Ti3ZnCu2Ga6 (C2/m) was studied in DFT (r2SCAN), where its mean Zn–neighbor distance (12 nearest neighbors) equals 2.746 Å and its mean Cu–neighbor distance (12 nearest neighbors) equals 2.728 Å.
V2Al2Zn (P-1) was studied in DFT (PBEsol), where its mean Zn–neighbor distance (12 nearest neighbors) equals 2.736 Å.